Formula & System & Functional & Remark & Gibbs energy of the product complex relative to the separated reactants (25 °C) [kJ/mol] \\
\hline
aqueous oxidation of the Si-Si bond of SiH2(NH2)-SiH3 (a cluster model of silicon-rich nitride) by HO2⁻ & explicit solvation by 3 extra waters, 1 molar etchant, oxidation in more than one elementary step & LC-ωPBE-D3(BJ)/SMD//B3LYP-D4 & this method missed its lab check & -518.6 \\